First-principles data

| Compound | Symmetry | System | Functional | Remark | Result |
|---|---|---|---|---|---|
| Cu2ZnZrSe4 | I-42m | +1.5% shear strain between [001] and [100] | r2SCAN | without LO-TO splitting | highest-frequency Γ mode without LO–TO splitting 263 cm-1 |
| Al₂InNAs₂ | No. 119 | +3% (001) biaxial strain | PBEsol | - | V/N 19.3 Å^3/atom |